According to hybrid DFT (HSE06), Co1 Mg1 Ni3 O8 (No. 166) has a formation enthalpy of -1.14 eV per atom. According to PBEsol+D3(BJ), Cu2 Ge1 S2 Te2 Zn1 (No. 5) has a formation enthalpy of -0.23 eV per atom. According to DFT-PBEsol, La4 Se3 Sn1 (No. 139) has a formation enthalpy of -1.72 eV per atom. According to DFT (LDA), Au3 Sb1 Sr4 (No. 139) has a formation enthalpy of -0.80 eV per atom.